formula  system  method  remark  result
clean Si(001)-(2×1)  reaction GeH4(g) → GeH3* + H* (dissociative adsorption) at neighbouring atoms of two dimers in one row (bare Ge and bare Ge), surface cell area 2.36 nm²  r2SCAN+rVV10  not checked against measurements; a state with two lone dangling bonds may have a lower, spin-polarized form  reaction energy with the separated reactants as the zero of energy, to the product -1.66 eV
Ge(001)-(2×1) with all other surface sites capped by H  reaction SiH3* + H* → SiH2* + H2(g) (elimination from an adsorbed fragment; the group's H leaves with the other site's H) at neighbouring atoms of two dimers in one row (Ge-SiH3 and Ge-H), surface cell area 2.56 nm²  r2SCAN+rVV10  not checked against measurements  energy change of reaction to the separated products at the most favorable site identified 1.09 eV